DFT results

At the r2SCAN+rVV10 level, the etch step (*Ge)Si(OH)3 + HF(g) → *GeH + SiF(OH)3(g) (HF breaking the last Si-Ge back bond) on Ge(111):H (1 H per top Ge) (1.25 nm² cell) (remark: its k-points omit Γ, so the gap may be too wide) shows a vacuum-referenced energy of the slab's lowest unoccupied state after reaction and desorption of any volatile product of -3.20 eV. According to HSE06-D3(BJ)//r2SCAN+rVV10, the reaction N-H* + AlH3(NMe3) → N-AlH2(NMe3)* + H2 (first ligand exchange) on β-phase Si3N4(0001) at coverages of 6.0 NH2 nm⁻² and 6.0 NH nm⁻² (1.50 nm² cell) has an E_LUMO − E_vac of the slab after reaction, with any gaseous byproduct removed of -0.65 eV.